Compound; Symmetry; Case; Method; Result
ScCuSSe; C2/m; (100) surface, 18.6 Å film; r2SCAN meta-GGA; valence band maximum below the vacuum level 4.90 eV
Nb4RhPt3 intermetallic; P4/mmm; Zr_Nb (next to 4 Nb and 8 Pt), 1 out of 16; r²SCAN+SOC; electronic density of states near the Fermi level (within about 0.4 eV) 0.659 states/eV per atom